First-principles data

Task: estimate the r2SCAN meta-GGA result for orthorhombic Co$_6$CuPd (Pmm2, No. 25).
Answer: net magnetization 1.4 Bohr magnetons per atom

Q: What does PET-OMAD-S (machine-learned potential) give for an indium-for-magnesium substitution in orthorhombic CaMgCu (Pbcm, No. 57) (1 out of 8)?
A: The substitution energy is -0.6 eV.

Task: estimate the HSE06 hybrid DFT result for a (101)-oriented α″-Fe$_8$N surface (film thickness 12.4 Å).
Answer: net magnetization 2.5 Bohr magnetons per atom

Task: estimate the HSE06+D3(BJ) result for monoclinic HfSn$_2$S$_4$Se$_2$ (C2/m, No. 12) (remark: doubtful).
Answer: m$_h$* (harmonic average over directions) 0.507 m_e

Task: estimate the SevenNet-0+D3(BJ) (machine-learned potential) result for a (010)-oriented monoclinic ordered Sr$_{0.5}$Ca$_{0.5}$O$_2$ surface (C2/m, No. 12) (film thickness 7.1 Å).
Answer: specific surface energy 0.7 J/m2

Task: estimate the DFT (PBEsol) result for rhombohedral Li$_2$PbGeCl$_6$ (R3, No. 146).
Answer: stiffness matrix element C33 27.12 GPa, stiffness matrix element C44 9.11 GPa, Poisson's ratio (Voigt–Reuss–Hill average) 0.314, isotropic aggregate V$_P$ 2.899 km/s, transverse wave speed c$_T$ in a polycrystalline solid 1.511 km/s and Debye temperature Θ$_D$ from the average sound velocity 176.3 K

Q: What does HSE06 hybrid DFT give for BaCoSe2O8 (C2/m)?
A: The computed E$_g$ is 4.0 eV.

Q: What does DFT (PBEsol) give for a neutral cobalt-on-aluminum antisite (next to 6 Al, 2 Co, 4 Ni and 2 Rh) in orthorhombic RhCoNi$_4$Al$_6$ (Pmm2, No. 25) (24-atom cell, chemical potentials of the pure elements)?
A: The defect formation energy is 1.8 eV.

Task: estimate the PET-MAD-S 1.6 (machine-learned potential) result for a (10-10)-oriented wurtzite boron phosphide surface (film thickness 16.5 Å).
Answer: specific surface energy 1.7 J/m2

Q: What does HSE06 hybrid DFT give for a (11-20)-oriented rhombohedral CaPtAl$_2$ surface (R3m, No. 160) (film thickness 4.3 Å) (remark: doubtful)?
A: The electronic density of states near the Fermi level (within about 0.2 eV) is 0.391 states/eV per atom.

Q: What does r2SCAN meta-GGA give for a ruthenium-for-niobium substitution in orthorhombic NbVO$_5$ (Pnma, No. 62) (1 out of 4)?
A: The lattice parameter a is 11.83 Å, the lattice constant b is 5.523 Å, the c lattice constant is 6.922 Å, the average distance from the impurity site to the 6 nearest atoms is 1.916 Å and the change in average atomic volume is -2.041 %.

Q: What does HSE06 hybrid DFT give for monoclinic BaSr$_3$Hf$_2$Se$_8$ (Pm, No. 6)?
A: The formation energy from the elements is -1.9 eV atom⁻¹.

Q: What does DFT (PBEsol) give for a (10-11)-oriented rhombohedral ordered Sr$_{0.5}$Ca$_{0.5}$Sn$_3$ surface (R-3m, No. 166) (film thickness 11.5 Å)?
A: The electronic density of states near the Fermi level (within about 0.2 eV) is 0.398 states/eV per atom.

Task: estimate the r2SCAN meta-GGA result for a neutral Be-on-Li antisite in LiBeAs (P63mc) (72-atom cell).
Answer: average displacement of first-nearest-neighbor atoms away from the defect site -0.043 Å and greatest distance moved by any host atom 0.292 Å

Q: What does r2SCAN meta-GGA give for a neutral magnesium-on-barium antisite in rhombohedral BaMg$_2$Ag$_4$Zn (R-3m, No. 166) (32-atom cell, chemical potentials of the pure elements)?
A: The defect formation energy is 1.6 eV.

Q: What does DFT (PBEsol) give for the (100) surface of Ca2Pd3 (P4/mbm) (10.5 Å film)?
A: The work function Φ is 3.1 eV.

Task: estimate the HSE06 hybrid DFT result for a neutral Pt vacancy in Ca6RhPt (P-31c) (32-atom cell, from the pure elements) (remark: doubtful: it includes the strain energy of another functional's geometry).
Answer: defect formation energy 2.2 eV

Q: What does r2SCAN meta-GGA give for a neutral germanium interstitial in orthorhombic WPt$_2$Ge$_3$ (Pmc2$_1$, No. 26) (24-atom simulation cell)?
A: The electronic density of states near the Fermi level (within about 0.4 eV) is 0.305 states/eV per atom.

Q: What does MS1 give for TaNb3Rh12 (Im-3m)?
A: The electronic density of states near the Fermi level (within about 0.4 eV) is 0.488 states/eV per atom and the mixing energy relative to TaRh$_3$ and NbRh$_3$ in the Pm-3m structure is 0.190 meV per atom.

Q: What does HISS+SOC give for a (010)-oriented monoclinic ordered Cs$_{0.4}$Li$_{0.6}$Br surface (C2/m, No. 12) (film thickness 6.5 Å)?
A: The ionization energy is 6.8 eV.

Q: What does HSE06 hybrid DFT give for a neutral missing phosphorus atom (site 4 of 4) in monoclinic Ga$_5$Al$_3$N$_4$P$_4$ (Pm, No. 6) (32-atom cell, chemical potentials of the pure elements) (remark: doubtful: it includes the strain energy of another functional's geometry)?
A: The defect formation energy is 1.9 eV.

Task: estimate the OFR2 result for Pb substituting for Mo in MoIr3 (P63/mmc) (1 in 6) (remark: doubtful: it includes the strain energy of another functional's geometry).
Answer: substitution energy 2.9 eV

Q: What does HSE03 give for Na2GaBO4 (I-4)?
A: The electron effective mass is 0.44 m_e.

Q: What does DFT-LDA give for a neutral phosphorus-on-bismuth antisite in hexagonal Ti$_2$PBi (P6$_3$/mmc, No. 194) (32-atom simulation cell)?
A: The electronic density of states near the Fermi level (within about 0.4 eV) is 0.591 states/eV per atom.